Simulation summary

At the r2SCAN shifted to the HSE06 gap level, Mg(HF₂)₂ (space group Fddd) shows a refractive index at long wavelengths of 1.40, an electronic permittivity of 1.95, a refractive index at 589 nm of 1.40, a birefringence at long wavelengths of 0.067, a birefringence at 589 nm of 0.068 and a Abbe number of 140.
At the r2SCAN level, EuHg₂In (space group Fm3̄m) shows a nearest neighbours (Eu–Hg) of 3.20 Å and a nearest neighbours (Hg–In) of 3.20 Å.
At the r2SCAN level, PdAuGa₂ (space group P2₁/m) shows a states at the Fermi level per eV per atom of its element (Pd 4d) of 0.20, a states at the Fermi level per eV per atom of its element (Au 5d) of 0.084, a states at the Fermi level per eV per atom of its element (Ga 4s) of 0.089 and a states at the Fermi level per eV per atom of its element (Ga 4p) of 0.26.
At the r2SCAN+rVV10 level, La₄BiPTe₂ (space group P2/m) shows an elastic constant (C11) of 102 GPa, an elastic constant (C12) of 31.6 GPa, an elastic constant (C13) of 48.3 GPa, an elastic constant (C22) of 105 GPa, an elastic constant (C23) of 48.2 GPa and an elastic constant (C33) of 89.8 GPa.
At the r2SCAN level, Ta2PtCu (space group Pmm2) shows a mean interband ε2 from 800 to 2500 nm of 35.
At the r2SCAN level, MoPdPt (space group Pnma) shows a calculated band gap with spin-orbit coupling of 0.00 eV.
At the r2SCAN+U level, Ac₃FeGa₂O₉ (space group P3̄m1) shows an energy above hull of 10 meV/atom, a density of 9.11 g/cm³ and a formation energy with spin-orbit coupling of -2.968 eV/atom.
At the r2SCAN level, LiPuF₆ (space group R3̄) shows a magnetic moment of 0.38 μB per atom.
According to r2SCAN+U, MgFeF₅ (space group C2/c) has a magnetic moment of 0.00 μB per atom.
At the r2SCAN level, Cs₂RbK₂ReO₆ (space group C2/m) shows an electron effective mass of 1.00 electron masses.
According to r2SCAN, PtCuGa (space group P3m1) has a field gradient Vzz (Cu) of -1.14 ×10²¹ V/m², a field gradient's asymmetry (Cu) of 0.00, a quadrupole coupling size (Cu) of 6.07 MHz, a highest NQR line (Cu) of 3.04 MHz, a field gradient Vzz (Ga) of 9.53 ×10²¹ V/m² and a field gradient's asymmetry (Ga) of 0.00.
According to r2SCAN, Zr₈Ir (space group I4/mmm) has a volume of 21.6 Å³ per atom.